DFT results

[HSE06-D3(BJ)//r²SCAN+rVV10] clean AlAs (110) facet, reaction AsH2C(CH3)3(g) → AsHC(CH3)3* + H* (dissociative adsorption; AsHC(CH3)3 goes to the Al atom and H to the As atom) at two bonded surface atoms (bare Al and bare As), 1.36 nm² surface cell (remark: r2SCAN+rVV10 missed its lab check on barriers): activation energy from the adsorbed state = 1.29 eV, apparent activation energy (TS relative to the separated reactants) = -0.12 eV, reverse activation barrier E_a(rev) = 0.94 eV
[rev-vdW-DF2//r²SCAN+rVV10] Cl-covered Mo(110) (3.6 Cl atoms per nm² on the terrace), etch step *MoO2 + *Cl → MoO2Cl(g) (the Mo is an adatom, and takes Cl from the terrace), 1.12 nm² surface cell (remark: not checked against measurements; a higher saddle may lie on the way): activation energy E_a = 0.58 eV, E_TS − E_products(ads) = 0.18 eV
[HSE06-D3(BJ)//r²SCAN+rVV10] amorphous HfO2 with 6.7×10¹⁴ OH/cm², reaction OH* + MeSH → SMe* + H2O (MeSH = methanethiol), 1.19 nm² supercell (remark: r2SCAN+rVV10 missed its lab check on barriers; an unconfirmed saddle; one patch of a glass that a learned potential made; the saddle may be that of another motion): activation barrier from the adsorbed state = 0.43 eV, apparent barrier (transition state vs. separated reactants) = -0.52 eV
[rev-vdW-DF2//r²SCAN+rVV10] H-saturated Ge(100)-(2×1) dimer surface, one H per dimer atom, reaction Ge-H* + SiMe3(NMe2) → Ge-NMe2* + SiHMe3 (ligand's swap with surface hydrogen), 1.28 nm² surface cell (remark: not checked against measurements): activation energy from the adsorbed state = 1.48 eV, apparent activation energy (TS relative to the separated reactants) = 1.06 eV, barrier for the back reaction of the adsorbed products = 1.00 eV, energetic span of the reaction path, desorption included (largest rise from any state to a later one) = 1.48 eV
[HSE06-D3(BJ)//r²SCAN+rVV10] dried amorphous SiO2, with strained, exposed Si and 1.4 free OH per nm², reaction HfCl4 → HfCl3* + Cl* (opening one of the surface's Si-O bonds), 1.45 nm² cell (remark: r2SCAN+rVV10 missed its lab check on barriers; a higher saddle may lie on the way; one patch of a glass that a learned potential made; the slab has a lower form): activation barrier from the adsorbed state = 0.26 eV, apparent barrier (transition state vs. separated reactants) = -1.09 eV
[rev-vdW-DF2//r²SCAN+rVV10] otherwise H-covered 4H-SiC(000-1), reaction SiCl4(g) → SiCl3* + Cl* (dissociative adsorption) at two neighbouring top atoms (bare C and bare C), 0.98 nm² cell (remark: r2SCAN+rVV10 missed its lab check on barriers; a spin crossing wasn't calculated): activation energy from the adsorbed state = 0.73 eV, apparent activation energy (TS relative to the separated reactants) = 0.35 eV, reverse activation barrier E_a(rev) = 3.08 eV, energetic span of the reaction path (largest rise from any state to a later one) = 0.73 eV
[r²SCAN+rVV10] H-covered Si(001)-2×1, reaction Si3H8(g) + H* → SiH3* + Si2H6(g) (exchange with a surface group; the molecule's Si atom gives one of its own H atoms to the leaving group, and takes the surface's) at a surface Si atom, 2.36 nm² cell (remark: not checked against measurements): activation energy from the adsorbed state = 1.87 eV, apparent activation energy (TS relative to the separated reactants) = 1.44 eV, barrier for the back reaction of the adsorbed products = 1.94 eV, energetic span of the reaction path, desorption included (largest rise from any state to a later one) = 1.87 eV
[rev-vdW-DF2//r²SCAN+rVV10] amorphous WO3 slab with a surface OH density of 4.1 per nm², modeling the native oxide on tungsten, reaction Ru(dmbd)(CO)3 → C9H9O3Ru* + H* (by C-H scission; Ru(dmbd)(CO)3 = tricarbonyl(2,3-dimethylbutadiene)ruthenium), 1.46 nm² supercell (remark: r2SCAN+rVV10 missed its lab check on barriers; one patch of a glass that a learned potential made): activation barrier from the adsorbed state = 1.99 eV, apparent barrier (transition state vs. separated reactants) = 1.29 eV
[rev-vdW-DF2//r²SCAN+rVV10] bare Si(001)-(2×1) surface, biaxial strain +3.0%, reaction As (second layer) + Si (top layer) → As (top layer) + Si (second layer) (direct exchange between the top two layers; the two bonded atoms swap places directly, with no adatom or vacancy to help), 2.51 nm² surface cell (remark: not checked against measurements; a bare dimer is flat rather than buckled in some state; a higher saddle may lie on the way; a structure isn't fully relaxed; its electronic state is in doubt; on this stretched face a flat dimer may be lower): reaction barrier = 1.14 eV, E_a,rev (from an intermediate) = 1.83 eV
[rev-vdW-DF2//r²SCAN+rVV10] clean GaAs(001)-c(4×4)β, reaction Zn(CH3)2(g) → ZnCH3* + CH3* (dissociative adsorption) at the two atoms of one dimer (bare As and bare As), the dimer is the middle one of its block, 1.28 nm² cell (remark: r2SCAN+rVV10 missed its lab check on barriers; other bonds change too): activation energy from the adsorbed state = 1.23 eV, apparent activation energy (TS relative to the separated reactants) = 0.84 eV, reverse activation barrier E_a(rev) = 1.65 eV, energetic span of the reaction path (largest rise from any state to a later one) = 1.23 eV
[rev-vdW-DF2//r²SCAN+rVV10] otherwise clean Si0.5Ge0.5(001)-2×1, strained to the lattice of Si (−2.0%), reaction SiH2* → SiH* + H* (decomposition of an adsorbed fragment; the group's H moves to a surface Ge atom that is bonded to its site) bridging neighbouring atoms of two dimers in one row (Si and Si), 2.36 nm² cell (remark: r2SCAN+rVV10 missed its lab check on barriers; one random arrangement of the alloy; the reference surface relaxed to a lower form): reaction barrier = 1.12 eV, reverse activation barrier E_a(rev) = 0.59 eV
[r²SCAN+rVV10] F-covered Pt(111) (3.7 F atoms per nm² on the terrace), etch step *PtF + *F → PtF2(g) (the Pt is an adatom, and takes F from the terrace), 1.07 nm² surface cell (remark: not checked against measurements; a higher saddle may lie on the way; its electronic state is in doubt): activation energy E_a = 0.30 eV